First-principles data

| compound | space group | system | functional | remark | result |
|---|---|---|---|---|---|
| ErO6RhSr3 | R-3c, No. 167 | - | r²SCAN+rVV10 | - | formation energy -2.92 eV/atom |
| NiPdTe | Pnma, No. 62 | - | r²SCAN | metallic, and in good metals electrons carry most of the heat | electronic thermal conductivity by Wiedemann Franz at 300 K 26.00 W/(m K); Debye mean of the sound speeds 2.29 km/s; highest sound speed in any direction 4.63 km/s; lowest sound speed in any direction 1.78 km/s; acoustic impedance of a polycrystal 42.3 MRayl; least lattice thermal conductivity at 300 K by Cahill's model 0.67 W/(m K) |
| Ag2GeTe2Se | Cmc21 | - | r²SCAN | - | electron-phonon coupling λ with 0.1 holes per atom in r2SCAN 0.67; logarithmic mean energy of the phonons that couple with 0.1 holes per atom in r2SCAN 3.9 meV; superconducting temperature by anisotropic theory with 0.1 holes per atom in r2SCAN 1.2 K; superconducting temperature with 0.1 holes per atom in r2SCAN 1.2 K |
| NiAs-type scandium monotelluride | - | (10-10) facet | GGA-PBEsol | - | work function 3.75 eV |
| half-Heusler MgNiSb | - | - | r²SCAN | - | density 6.19 g/cm³; energy above competing phases -50 meV/atom; cohesive energy 3.41 eV/atom; states at Fermi level 0.48 per eV per atom |
| Ni3Si2Y | P6/mmm, No. 191 | - | r²SCAN | - | ratio of the second-greatest to the greatest of the three principal plasma energies 0.59; share of sunlight that a flat surface absorbs 47 %; transmittance of daylight through a film 10 nm thick 36 %; plasmonic quality −ε1/ε2 at 633 nm 0.00; reflectance at 633 nm 43 %; contrast of the reflectance between polarisations at 633 nm 8 points |
| Ba3Pt7B2 | R-3m | - | phonons alone in r²SCAN, at 300 K | - | mean free path of electrons at 300 K in r2SCAN 11.5 nm |
| Hf3Te | I-4 | - | r²SCAN | - | bulk modulus 122 GPa |
| SbScSe | P4/nmm, No. 129 | - | r²SCAN+rVV10 | - | net magnetic moment 0.00 μB/atom |
| CdMg4Se5 | P3m1, No. 156 | - | r²SCAN | - | formation energy -1.33 eV/atom |
| AsGe2P3Zn2 | C2, No. 5 | - | r²SCAN+rVV10 | - | computed band gap 1.31 eV |
| wolframite-type magnesium tungstate | - | - | phonons at Γ and the response to a field (r²SCAN+U) | - | static permittivity, as AMSET was given it 13.3; polar phonon's effective energy 78 meV |